According to ωB97M(2)//PBE0-D3(BJ), the gas-phase reaction Ag(OH) → Ag + OH (remark: not checked against measurements) has a bond dissociation enthalpy at 298 K of 238.2 kJ/mol. According to r2SCAN, an O atom (bonded to 1 In, 1 Ga and 2 Zn at 1.85 to 2.55 Å) in low-density amorphous structure of InGaZnO4 at 5.53 grams per cubic centimetre (defect-free quenched configuration #1) (remark: such values missed their lab check; a learned potential made the glass; the sign means little, as η is near 1) has a quadrupole coupling C_Q of ¹⁷O of 1.89 MHz and a field-gradient asymmetry η of 0.95. At the r2SCAN+rVV10 level, the reaction H* + H* → H2(g) (recombinative desorption) at neighbouring atoms of two dimers in one row (Si-H and Si-H) on hydrogen-passivated silicon (001) 2×1 surface at −1.5% strain parallel to the surface (2.29 nm² surface cell) (remark: not checked against measurements) shows a reaction energy (to the separated products) of 2.33 eV, a reaction energy (to the adsorbed products, before desorption) of 2.29 eV and a desorption energy of the gaseous product of 0.04 eV. At the RPBE//r2SCAN+rVV10 level, the etch reaction 1/2 Y2O3(s) + 3 HCl(g) + PMe3(g) → YCl3(PMe3)(g) + 1.5 H2O(g) of bulk crystalline Y2O3 (Ia-3) (remark: only r2SCAN+rVV10 has a lab check's verdict) shows an overall reaction energy per atom removed of -0.90 eV.